Computed values

Task: estimate the HISS result for a Ga vacancy near the interface of Al2O3 on GaN(0001) (6.1 Å into GaN from interface 1, Ga-face GaN (0001) / Al2O3, 4-fold N coordination) (remark: one site in one model; not converged with the cell's size; the same calculation in HSE06 missed its lab check).
Answer: thermodynamic charge transition level ε(-2/-3) referenced to the GaN valence band maximum 2.41 eV